At the HSE06+D3 level, ordered GaTe0.5Se0.5 (P3m1, no. 156) (P3m1 atomic arrangement with 33% mixed pairs) shows a total energy minus that of the P-6m2 configuration in which 33% of pairs are unlike of 0.695 meV atom⁻¹.